Simulation summary

Q: What does PBEsol on HSE06 geometries give for a Mg–C defect pair (Mg_B–C_B) in BN (F-43m) (charge state -1, total spin 1/2, approximate point group C1) (remark: this charge is never the stable one)?
A: The net unpaired spin on all boron atoms combined is 0.24 electrons, the net unpaired spin on all carbon atoms combined is 0.45 electrons, the net unpaired spin on all magnesium atoms combined is 0.01 electrons and the net unpaired spin on all nitrogen atoms combined is 0.30 electrons.